Relaxed structures from a DFT study of PH2 adsorbed on Rh(100)

They can include metastable forms and reference structures, such as a clean host or a free molecule. Learned potentials proposed many of the starting structures, and made any amorphous part.

A slab (H2PRh80), relaxed in rev-vdW-DF2 with the first 48 atoms held:
83
Lattice="10.7803 0 0 0 10.7803 0 0 0 22.5" pbc="T T F"
Rh 0 0 6
Rh 2.695 0 6
Rh 5.39 0 6
Rh 8.085 0 6
Rh 0 2.695 6
Rh 2.695 2.695 6
Rh 5.39 2.695 6
Rh 8.085 2.695 6
Rh 0 5.39 6
Rh 2.695 5.39 6
Rh 5.39 5.39 6
Rh 8.085 5.39 6
Rh 0 8.085 6
Rh 2.695 8.085 6
Rh 5.39 8.085 6
Rh 8.085 8.085 6
Rh 1.347 1.347 7.906
Rh 4.043 1.347 7.906
Rh 6.738 1.347 7.906
Rh 9.433 1.347 7.906
Rh 1.347 4.043 7.906
Rh 4.043 4.043 7.906
Rh 6.738 4.043 7.906
Rh 9.433 4.043 7.906
Rh 1.347 6.738 7.906
Rh 4.043 6.738 7.906
Rh 6.738 6.738 7.906
Rh 9.433 6.738 7.906
Rh 1.347 9.433 7.906
Rh 4.043 9.433 7.906
Rh 6.738 9.433 7.906
Rh 9.433 9.433 7.906
Rh 0 0 9.811
Rh 2.695 0 9.811
Rh 5.39 0 9.811
Rh 8.085 0 9.811
Rh 0 2.695 9.811
Rh 2.695 2.695 9.811
Rh 5.39 2.695 9.811
Rh 8.085 2.695 9.811
Rh 0 5.39 9.811
Rh 2.695 5.39 9.811
Rh 5.39 5.39 9.811
Rh 8.085 5.39 9.811
Rh 0 8.085 9.811
Rh 2.695 8.085 9.811
Rh 5.39 8.085 9.811
Rh 8.085 8.085 9.811
Rh 1.347 1.345 11.731
Rh 4.043 1.345 11.737
Rh 6.739 1.345 11.731
Rh 9.433 1.346 11.729
Rh 1.347 4.044 11.731
Rh 4.043 4.045 11.737
Rh 6.739 4.044 11.731
Rh 9.433 4.043 11.729
Rh 1.347 6.737 11.73
Rh 4.043 6.737 11.748
Rh 6.739 6.737 11.73
Rh 9.433 6.741 11.737
Rh 1.347 9.433 11.73
Rh 4.043 9.433 11.748
Rh 6.738 9.433 11.73
Rh 9.433 9.429 11.737
Rh 2.686 0.009 13.554
Rh 5.399 0.009 13.554
Rh 8.088 0.002 13.555
Rh 10.777 0.002 13.555
Rh 0.001 2.695 13.555
Rh 2.694 2.695 13.555
Rh 5.391 2.695 13.555
Rh 8.084 2.695 13.555
Rh 2.686 5.38 13.554
Rh 5.4 5.38 13.554
Rh 8.088 5.388 13.555
Rh 10.777 5.388 13.555
Rh 0 8.085 13.557
Rh 2.646 8.085 13.649
Rh 5.439 8.085 13.649
Rh 8.086 8.085 13.557
P 4.043 8.058 15.414
H 4.043 6.962 16.323
H 4.043 9.133 16.348
